DFT results

Q: What does HLE16 give for BaSr2CaSb2O (I4mm)?
A: The reciprocal of the direction-averaged inverse hole effective mass is 0.430 m0.

Task: estimate the PBEsol result for ordered Na0.5Li0.5VSe0.25S1.75 (Cm).
Answer: reciprocal of the direction-averaged inverse hole effective mass 1.061 m0, VRH shear modulus G 56.67 GPa, VRH Young's modulus 138.2 GPa, frequency of the highest optical mode at Γ in the computed cell 456.8 cm^-1, mixing energy relative to NaLiV2S4 and NaLiV2Se4 in the P-3m1 structure 4.033 meV atom⁻¹ and Poisson's ratio ν_H in the Hill approximation 0.220

Task: estimate the AM05 result for Ca9TeSe2C9 (P-62m).
Answer: reciprocal of the direction-averaged inverse hole effective mass 0.552 m0

Q: What does PBEsol give for ordered CdS0.6Te0.4 (Imm2) (remark: doubtful: the gap is so narrow that the bands may be inverted)?
A: The reciprocal of the direction-averaged inverse hole effective mass is 0.418 m0.

Task: estimate the PBEsol result for CsClF6 (R-3) (remark: doubtful).
Answer: reciprocal of the direction-averaged inverse hole effective mass 4.039 m0

Q: What does r2SCAN give for KIrSe2 (R-3m) (remark: doubtful)?
A: The reciprocal of the direction-averaged inverse hole effective mass is 0.858 m0.

Q: What does optB86b-vdW give for a sheet of indium monotelluride (R-3m) (3 layers)?
A: The reciprocal of the direction-averaged inverse hole effective mass is 1.447 m0.

Q: What does mBEEF give for W2OsTe4 (P-1)?
A: The reciprocal of the direction-averaged inverse hole effective mass is 0.556 m0.

Q: What does MS0 give for Sr2Ca3Bi2O2 (P-4m2)?
A: The reciprocal of the direction-averaged inverse hole effective mass is 0.211 m0 and the mixing energy relative to Sr5Bi2O2 and Ca5Bi2O2 in the P4/mmm structure is 9.850 meV atom⁻¹.

Q: What does PBEsol give for MgBeZn2O4 (I-42m)?
A: The reciprocal of the direction-averaged inverse hole effective mass is 0.824 m0, the VRH shear modulus G is 57.85 GPa, the VRH Young's modulus is 154.2 GPa, the elastic stiffness c11 is 204.1 GPa and the elastic stiffness c12 is 128.0 GPa.

Q: What does PBEsol give for Sn2Pb3STe4 (Imm2) (remark: doubtful: the gap is so narrow that the bands may be inverted)?
A: The reciprocal of the direction-averaged inverse hole effective mass is 0.110 m0.

Q: What does PBEsol give for RbCdInI6 (P312)?
A: The reciprocal of the direction-averaged inverse hole effective mass is 1.087 m0, the VRH shear modulus G is 3.78 GPa, the VRH Young's modulus is 10.14 GPa, the elastic stiffness c11 is 22.35 GPa, the elastic stiffness c12 is 11.48 GPa and the elastic stiffness c13 is 8.23 GPa.

Task: estimate the WC result for GeSnO4 (P21/c).
Answer: reciprocal of the direction-averaged inverse hole effective mass 1.491 m0

Task: estimate the GLLB-SC result for Si2Te2I (P-1).
Answer: reciprocal of the direction-averaged inverse hole effective mass 0.593 m0

Q: What does r2SCAN give for Bi2VSbO8 (I-4)?
A: The reciprocal of the direction-averaged inverse hole effective mass is 1.264 m0, the VRH shear modulus G is 33.47 GPa, the VRH Young's modulus is 92.75 GPa, the Poisson's ratio ν_H in the Hill approximation is 0.386, the aggregate compressional wave velocity V_P is 4.886 km/s and the isotropic aggregate V_S is 2.109 km/s.

Task: estimate the optB88-vdW result for CsLiTlBi (R3m).
Answer: reciprocal of the direction-averaged inverse hole effective mass 0.361 m0